First-principles data

r2SCAN meta-GGA gives AuNi2VS4 (P-42m, tetragonal) a magnetic moment of 0.24 μB/atom. rVV10 predicts that C13H10N4S5 (C2) (at 0.5 GPa) has a mean atomic volume of 11.9 Å^3/atom. r2SCAN+D3(BJ) gives C3H5N9 (P-1, triclinic) (under 1.5 GPa pressure) a lattice parameter along the a axis of 4.825 angstrom, a cell parameter along the b axis of 5.767 angstrom, a length of lattice vector c of 11.44 angstrom, a crystal density of 1.848 g/cm³, an avg. NN distance rNN of 1.189 angstrom and a shortest bond length from H to its first coordination sphere of 1.018 angstrom. WC predicts that FeNiP (P-62m, hexagonal) has a ΔHf of -0.54 eV atom⁻¹.